compound, system, method, remark, ¹⁷O quadrupolar coupling constant C_Q [MHz]
amorphous InGaZnO4, "O atom (bonded to 2 In, 1 Ga and 1 Zn; 3.20 Å from the defect) at an O vacancy holding one H (charge -1; as H on metal; the missing O was bonded to 2 In and 1 Zn; nearest metals In at 1.9 Å, Zn at 2.2 Å, In at 2.2 Å, Ga at 3.3 Å and Ga at 3.6 Å)", HSE06 on r2SCAN geometries, "such values missed their lab check; a learned potential made the glass; it may ionize in a larger cell; metals trap two of the electrons, and in HSE06 such forms are almost never as stable as charge +1; includes a lasting rearrangement of the glass", 3.13